Computed values

The reaction Si-H* + SiCl4 → Si-Cl* + SiHCl3 on Si(110) surface with each topmost Si atom capped by one hydrogen atom (cell footprint 1.25 nm²) was studied in optB88-vdW//r²SCAN+rVV10 (remark: not checked against measurements), where its energy change of reaction from isolated reactants to adsorbed products equals -0.53 eV, its E(separated products) − E(separated reactants) equals -0.13 eV and its E_des of the gaseous product equals 0.40 eV.
Interstitial Cu in rutile TiO2 (space group P42/mnm) was studied in r2SCAN, where its Bader charge of the Cu atom in charge state +2 equals 1.17 e and its Bader charge of the Cu atom in charge state +1 equals 0.84 e.
An O atom (bonded to 2 In and 1 Ga; 2.90 Å from the defect) at an O vacancy (charge 0; the missing O was bonded to 3 In and 1 Ga; nearest metals Ga at 1.6 Å, In at 1.8 Å, In at 2.4 Å, In at 2.7 Å and In at 3.4 Å) in amorphous In-Ga-Zn oxide (In:Ga:Zn = 3:1:1) was studied in HSE06 on r²SCAN geometries (remark: such values missed their lab check; a learned potential made the glass), where its nuclear quadrupole coupling constant C_Q of ¹⁷O equals 5.96 MHz.
Within B2GP-PLYP-D3(BJ)//ωB97X-D3(BJ), the electron-induced dipolar dissociation of gaseous YOCl into O⁻ and YCl⁺ (remark: not checked against measurements) is found to have a reaction threshold energy from thermochemistry at 0 K of 11.73 eV.